First-principles data

F6Rb4Sr (R-3c) / r²SCAN / average QTAIM charge of Rb 0.89 e / average QTAIM charge of Sr 1.66 e / average QTAIM charge of F -0.87 e
AlSc2Y (P4/mmm) / r²SCAN / average QTAIM charge of Y 0.96 e / average QTAIM charge of Sc 0.67 e / average QTAIM charge of Al -2.31 e